Compound  Space group  Method  Result
PuK2Br6  C2/m, monoclinic  r2SCAN+rVV10  shortest Pu–Br bond length 2.75 Å; shortest K–Br bond length 3.29 Å
Pt5MnSb  P4/mmm, tetragonal  r²SCAN  shortest Pt–Sb bond length 2.70 Å; shortest Mn–Pt bond length 2.78 Å; smallest platinum–platinum separation d_min 2.78 Å
CaMgGa  P-62m  r²SCAN  shortest Mg–Ga bond length 2.84 Å; shortest Ca–Ga bond length 3.15 Å
Sn2NiCa2  Pmmn, orthorhombic  r²SCAN  shortest Ni–Sn bond length 2.54 Å; smallest tin–tin separation d_min 2.93 Å; shortest Ca–Ni bond length 3.11 Å; shortest Ca–Sn bond length 3.11 Å